{"compound": "Hg2GeO4", "space_group": "Fddd", "method": "DFT (r2SCAN)", "r2SCAN high-frequency relative permittivity": 4.77}
{"compound": "BaSbF5", "space_group": "Pbcm", "method": "r²SCAN+rVV10", "self-trapped hole (STH) binding energy [eV]": 1.29, "depth of the in-gap state of the self-trapped hole [eV]": 2.99}
{"compound": "Co2Al9", "space_group": "P21/c", "method": "DFT (r2SCAN)", "density [g/cc]": 3.71, "E_hull (compound itself excluded from the hull) [meV atom⁻¹]": -17, "E_coh [eV/atom]": 4.08, "density of states at the Fermi level [per eV per atom]": 0.23, "observed": "density 3.67 g/cm³ (monoclinic), cohesive energy 3.88 eV per atom (monoclinic, derived from measured formation enthalpy and elemental cohesive energies)"}
{"compound": "CsAlW2O8", "space_group": "P-3m1", "method": "DFT (r2SCAN)", "electron self-trapping energy [eV]": 1.04, "electron polaron level below the CBM [eV]": 2.48, "W-centered electron polaron level depth [eV]": 2.48}